Simulation summary

Compound, Space group, System, Method, Remark, Result
trigonal GeHf₂C₃, P3m1, -, HSE, -, theoretical band gap 1.27 eV
Sr3NbSn2O9, P-3m1, -, GGA-PBEsol, -, V/N 13.5 A^3/atom
orthorhombic CsRb₂NaF₄, Imm2, -, r²SCAN, -, ΔEf -2.80 eV/atom
rhombohedral KLi₂P, R3̄m, -, RPA@r²SCAN, doubtful: it includes the strain energy of another functional's geometry, ΔEf -0.66 eV/atom
trigonal dimolybdenum boride, P3̄1m, -, LDA, -, DOS near EF (about ±0.4 eV) 0.521 states/eV per atom
tetragonal IrCu₂Zn, I4/mmm, lattice parameters set to IrRh₂Zn values, HSE, -, DOS near EF (about ±0.2 eV) 0.403 states/eV per atom; average Fermi velocity 5.940 10⁵ m/s
Li3Co4Ni2Ge3, Imm2, -, r²SCAN, -, V/N 10.7 A^3/atom
triclinic rubidium tribromide, P1̄, -, PET-OMAD-S (machine-learned potential), without LO-TO splitting, maximum zone-center phonon frequency (no LO-TO splitting) 175 cm-1
tetragonal Ta₂WMo₂, I4mm, -, r²SCAN, -, ΔEf -0.18 eV/atom
cubic IrGe, P2₁3, lattice parameters set to CoGe values, GGA-PBEsol, without LO-TO splitting, maximum zone-center phonon frequency (no LO-TO splitting) 332 cm-1
RbNiPF6, P3, -, GGA-PBEsol, -, ΔEf -2.09 eV/atom
trigonal Mg₂Cd₂SSe₃, P3m1, -1% (112̄0) biaxial strain, GGA-PBEsol, -, theoretical lowest direct band-gap energy E_dir 1.220 eV